formula  space group  system  theory  remark  result
Bi2InSbTe6  Imm2, no. 44  (010) slab, 9.5 Å film  DFT-HSE06  -  density of states within about 0.2 eV of the Fermi energy 0.469 states/eV per atom
UCuGa  P63/mmc  -  PBEsol+SOC  doubtful  density of states within about 0.2 eV of the Fermi energy 2.409 states/eV per atom; largest single-site spin moment (m_max) 0.001 μ_B
Sc5Pd4Au  P4/mmm, no. 123  -  r2SCAN+SOC  -  density of states within about 0.2 eV of the Fermi energy 0.623 states/eV per atom
Ti5WGe2Si2  Cmmm  -  HSEsol  -  density of states within about 0.2 eV of the Fermi energy 0.509 states/eV per atom
Ta2CSb2  R-3m, no. 166  sheet, 3 layers  optB88-vdW  -  density of states within about 0.2 eV of the Fermi energy 0.425 states/eV per atom
ScTe3  Cmcm  sheet, 1 layer  HSE06+D3(BJ)  -  density of states within about 0.2 eV of the Fermi energy 0.173 states/eV per atom
platinum  I4/mmm, no. 139  (110) slab, 11.9 Å film  WC  -  density of states within about 0.2 eV of the Fermi energy 1.190 states/eV per atom
CaYAuGe  F-43m, no. 216  -  DFT (LDA)  -  density of states within about 0.2 eV of the Fermi energy 0.340 states/eV per atom; mean magnitude of the group velocity on the Fermi surface 4.484 10⁵ m/s
CuAuSn  F-43m, no. 216  (110) slab, 10.7 Å film  DFT-r2SCAN  doubtful  density of states within about 0.2 eV of the Fermi energy 0.381 states/eV per atom
Hf5AlPb2  I4/mcm  (101) surface, 4.9 Å film  HSE03  -  density of states within about 0.2 eV of the Fermi energy 0.827 states/eV per atom
Fr2NbBr6  Fm-3m, no. 225  (110) slab, 15.2 Å film  HISS  -  density of states within about 0.2 eV of the Fermi energy 0.580 states/eV per atom
LaPdAuGe2  P4/nmm, no. 129  -  DFT-HSE06  -  density of states within about 0.2 eV of the Fermi energy 0.322 states/eV per atom